Calculated properties

Q: What does vdW-DF-cx give for La2FeVO6 [P4/mmm]?
A: The calculated band gap is 0.00 eV.

Task: estimate the DFT-PBEsol result for MnSn [P4/mmm].
Answer: density of states within about 0.2 eV of the Fermi level 0.756 states/eV per atom, mean Fermi velocity 4.851 10⁵ m/s, spin polarisation near the Fermi level -24.83 % and largest spin moment on one atom 3.240 μB

Q: What does PW91 give for orthorhombic Re7W [Pmmm]?
A: The volume is 15.2 Å³ per atom.

Q: What does rev-vdW-DF2 give for Ge2SbInS5 [P3m1]?
A: The energy of formation is -0.44 eV per atom.